Calculated properties

Zn at a Σ = 7 (321)[-111] symmetric tilt boundary in BCC Mo, Mo-site substitution, d = 2.9 Å from the GB plane, GB area per solute 0.93 nm²; DFT-r2SCAN (remark: this method missed its lab check); ΔE<sub>seg</sub> (bulk Mo substitutional reference, negative = exothermic segregation) -0.13 eV